ordered Hg<sub>0.25</sub>Zn<sub>0.75</sub>Se [Pmn2<sub>1</sub>], for T = 300 K / r²SCAN+rVV10 / phonon thermal conductivity along the a axis: 2.8 W/m·K / κ<sub>ph</sub> ∥ b: 2.3 W/m·K / LTC along the c-axis: 2.7 W/m·K
Al<sub>2</sub>CS [P-4m2], for T = 600 K / DFT (r2SCAN) / phonon thermal conductivity along the a axis: 45 W/m·K / κ<sub>ph</sub> ∥ b: 45 W/m·K / LTC along the c-axis: 29 W/m·K